{"formula": "wurtzite GaN", "sg": "P63mc", "experiment": "band gap = 3.3 eV (298 K)", "xc": "DFT (PBEsol)", "calculated min. direct gap [eV]": 1.901}
{"formula": "CdMoTa2", "sg": "#225", "xc": "PET-OMAD-S (machine-learned potential)", "atomic volume [Å³ per atom]": 17.3}
{"formula": "SnCd2GeO6", "sg": "#146", "xc": "B3LYP", "calculated E_g [eV]": 2.57}
{"formula": "KLaTi2O6", "sg": "Pmm2", "case": "+1.2% uniaxial strain along [001]", "xc": "DFT (PBE)", "strain energy E_s [meV/atom]": 0.157, "tension-positive uniaxial stress [GPa]": 0.633}